Simulation summary

According to r²SCAN on r²SCAN+rVV10 geometries, reacted MoOCl4 (split into Cl2Mo (on W), O (on W) and 2 × Cl (on W)) on bare W(110) slab (adsorbate coverage of 0.88 per nm²) (remark: other products may be lower) has a work function Φ of the adsorbate/substrate system of 4.60 eV.

At the r²SCAN on r²SCAN+rVV10 geometries level, intact adsorbed TaCl5 on bare Ru(0001) slab (adsorbate coverage of 0.99 per nm²) shows a work function Φ of the adsorbate/substrate system of 5.42 eV.

At the r²SCAN on r²SCAN+rVV10 geometries level, reacted Si2Cl6 (split into 2 × ClSi (on Mo) and 4 × Cl (on Mo)) on bare Mo(110) slab (adsorbate coverage of 0.89 per nm²) (remark: other products may be lower) shows a work function Φ of the adsorbate/substrate system of 4.83 eV.

According to r²SCAN on r²SCAN+rVV10 geometries, intact adsorbed CO on clean (100) surface of TiN (adsorbate coverage of 0.86 per nm²) has a work function Φ of the adsorbate/substrate system of 3.01 eV.